Calculated properties

monoclinic hafnium dioxide (space group P21/c, No. 14), Al-on-Hf substitution neighboring an interstitial H atom, net spin 1 μB at charge -1 and 0 μB at charge -2, in a metastable form at charge -1; HISS (remark: one charge is never the lowest (negative U); it has rearranged away from the named sites; one vibration describes it poorly; such barriers missed their lab check, and real ones can be far lower); classical electron capture barrier at charge -1 from the configuration coordinate diagram 0.24 eV; Marcus barrier for conduction-band electron capture by the -1 charge state 0.20 eV
c-silicon, As on a lattice site neighboring an interstitial C atom, net spin 1 μB at charge 0 and 0 μB at charge -1; r2SCAN (remark: it has rearranged away from the named sites; such barriers missed their lab check, and real ones can be far lower); classical electron capture barrier at charge 0 from the configuration coordinate diagram 0.05 eV; Marcus barrier for conduction-band electron capture by the 0 charge state 0.05 eV; hole capture barrier from Marcus theory (initial charge state -1) 0.81 eV
monoclinic IGZO (space group P2/m, No. 10), Li-on-Zn substitution, with its cations ordered, net spin 2 μB at charge +1 and 1 μB at charge 0; HSE06 (remark: the carrier changes its orbital on the way; from an extrapolated curve; such barriers missed their lab check, and real ones can be far lower); classical electron capture barrier at charge +1 from the configuration coordinate diagram 0.52 eV; Marcus barrier for conduction-band electron capture by the +1 charge state 0.78 eV; Eb,p (classical, CC diagram, q = 0 before capture) 0.14 eV; hole capture barrier from Marcus theory (initial charge state 0) 0.16 eV
wurtzite GaN (space group P63mc), Mn on Ga's site, net spin 3 μB at charge +1 and 4 μB at charge 0; DD-r2SCAN (remark: from an extrapolated curve; such barriers missed their lab check, and real ones can be far lower); classical electron capture barrier at charge +1 from the configuration coordinate diagram 1.32 eV; Eb,p (classical, CC diagram, q = 0 before capture) 0.12 eV
α-aluminium oxide, interstitial C atom, net spin 0 μB at charge +2 and 1 μB at charge +1, in a metastable form at charge +2; r2SCAN (remark: the same atoms are lower as another defect; one charge is never the lowest (negative U); from an extrapolated curve; such barriers missed their lab check, and real ones can be far lower); classical electron capture barrier at charge +2 from the configuration coordinate diagram 0.03 eV
beta-gallia, N-on-O substitution, on the O site with 3 Ga neighbours at a mean 1.91 Å, net spin 1 μB at charge +4 and 0 μB at charge +3; r2SCAN (remark: it has rearranged away from the named sites; the same atoms are lower as another defect; one charge is never the lowest (negative U); the spin is unsure; the host also self-traps holes; such barriers missed their lab check, and real ones can be far lower); Eb,p (classical, CC diagram, q = +3 before capture) 0.32 eV
β-silicon nitride, vacant N site neighboring a vacant Si site, on the N site with 3 Si neighbours at a mean 1.73 Å, net spin 1 μB at charge -2 and 0 μB at charge -3; HSE06 (remark: one charge is never the lowest (negative U); such barriers missed their lab check, and real ones can be far lower); classical electron capture barrier at charge -2 from the configuration coordinate diagram 1.70 eV; Marcus barrier for conduction-band electron capture by the -2 charge state 2.14 eV; hole capture barrier from Marcus theory (initial charge state -3) 0.81 eV
α-quartz silicon dioxide, interstitial F atom neighboring an interstitial H atom, net spin 1 μB at charge -1 and 0 μB at charge -2; r2SCAN (remark: one charge is never the lowest (negative U); the pair isn't bound at some charges; such barriers missed their lab check, and real ones can be far lower); classical electron capture barrier at charge -1 from the configuration coordinate diagram 0.00 eV; Marcus barrier for conduction-band electron capture by the -1 charge state 0.00 eV; hole capture barrier from Marcus theory (initial charge state -2) 0.67 eV
4H-silicon carbide, S-on-Si substitution, on the quasi-cubic site of Si, net spin 0 μB at charge +2 and 1 μB at charge +1; HSE06 (remark: the same atoms are lower as another defect; the carrier changes its orbital on the way; such barriers missed their lab check, and real ones can be far lower); Eb,p (classical, CC diagram, q = +1 before capture) 0.25 eV
sinoite (disilicon dinitride oxide), vacant N site, net spin 0 μB at charge +1 and 1 μB at charge 0; DD-r2SCAN (remark: the same atoms are lower as another defect; from an extrapolated curve; such barriers missed their lab check, and real ones can be far lower); classical electron capture barrier at charge +1 from the configuration coordinate diagram 1.48 eV
monoclinic zirconium oxide, Te-on-O substitution, on the O site with 3 Zr neighbours at a mean 2.09 Å, net spin 0 μB at charge +2 and 1 μB at charge +1, in a metastable form at charge +1; HISS (remark: it has rearranged away from the named sites; one charge is never the lowest (negative U); the host also self-traps holes; such barriers missed their lab check, and real ones can be far lower); Eb,p (classical, CC diagram, q = +1 before capture) 1.23 eV; hole capture barrier from Marcus theory (initial charge state +1) 0.74 eV
zinc-blende SiGe (space group F-43m), interstitial B, an ordered alloy, net spin 0 μB at charge +1 and 1 μB at charge 0, in a metastable form at charge 0; HISS (remark: one charge is never the lowest (negative U); one vibration describes it poorly; from an extrapolated curve; such barriers missed their lab check, and real ones can be far lower); classical electron capture barrier at charge +1 from the configuration coordinate diagram 0.05 eV; Marcus barrier for conduction-band electron capture by the +1 charge state 0.00 eV